According to r2SCAN, PtAl2 [Fm-3m] (fluorite-type structure, under a constant hydrostatic pressure of 8 GPa, in tension along [100], other stresses relaxed, stress and strain counted from the hydrostatic state) (remark: past the first instability in r2SCAN) has an interatomic distance for the most elongated Al–Al neighbor pair under 10% tensile strain of 3.190 Å, an interatomic distance for the most elongated Al–Al neighbor pair under 12.5% tensile strain of 3.263 Å, an interatomic distance for the most elongated Al–Al neighbor pair under 15% tensile strain of 3.335 Å, an interatomic distance for the most elongated Al–Al neighbor pair under 17.5% tensile strain of 3.408 Å, an interatomic distance for the most elongated Al–Al neighbor pair under 20% tensile strain of 3.480 Å and an interatomic distance for the most elongated Al–Al neighbor pair under 22.5% tensile strain of 3.553 Å.